Simulation summary

We ran DD-RSH-CAM on substitutional tellurium on the arsenic site in B3 aluminium arsenide and found that its dNN(Te–Al) at q = +1 is 2.66 Å and its off-centre displacement of the Te atom at charge +1 is 0.01 Å.